| Compound | Symmetry | Case | Method | Result |
|---|---|---|---|---|
| AsTaBr8 | P2/m | - | r²SCAN+D3(BJ)-ATM | ΔHf -0.91 eV/atom |
| indium gallium arsenide InGa2As3 | Imm2, #44 | +0.5% biaxial strain in the (010) plane | GFN1-xTB (tight binding) | elastic strain energy 0.401 meV atom⁻¹; mean in-plane stress σ∥ (positive = tensile) 0.530 GPa |